Computed values

[PET-OMAD-S (machine-learned potential)] InAl2P2Sb (space group P3m1, no. 156): enthalpy of formation = -0.26 eV per atom